Simulation summary

With r2SCAN meta-GGA, we obtain for the V_Al–S complex in TiAlN2 in I41/amd, tetragonal (remark: not checked against measurements; the small cell strains the interstitial, raising its energy; the lone vacancy reconstructs, with one Ti atom moved from its own site to a site of Al) a log10 of the vacancy-to-host-atom ratio at which half of the sulfur is trapped at 100 °C of -15.3, a log10 of the vacancy-to-host-atom ratio at which half of the sulfur is trapped at 400 °C of -8.6 and a log10 of the vacancy-to-host-atom ratio at which half of the sulfur is trapped at 800 °C of -5.4.